| compound | system | method | remark | Arrhenius parameter Ea for the rate constant from the adsorbed state at 250 °C [eV] | log10(k/s⁻¹) from the adsorbed state at 250 °C | lg(k_rev/s⁻¹), T = 250 °C | Arrhenius activation energy for desorption of the gaseous product at 250 °C [eV] | log10 of the desorption rate constant of the gaseous product in s⁻¹ at 250 °C | log10 of the probability of reaction per gas-surface collision at 250 °C |
|---|---|---|---|---|---|---|---|---|---|
| NH2/NH-terminated amorphous Si3N4 (4.3 NH2/nm², 4.3 NH/nm²) | reaction [C4H10O3Si]H* + Ru(EtCp)2 → [C4H10O3Si]Ru(EtCp)* + EtCpH (Ru(EtCp)2 = bis(ethylcyclopentadienyl)ruthenium) at a full inhibitor layer of butyltrihydroxysilane (bound by Si(nBu)(OH)3 + NH2* → SiC4H11O3* + NH3; 3.4 per nm²), 10 Pa gas pressure, 1.16 nm² cell | transition-state theory on ωB97M-V//r²SCAN+rVV10 | not checked against measurements; its edge-sharing tetrahedra may be unusually reactive; one patch of a glass that a learned potential made; the slab has a lower form; with estimated vibrations | 3.30 | -18.9 | 5.7 | 0.76 | 8.5 | -27.3 |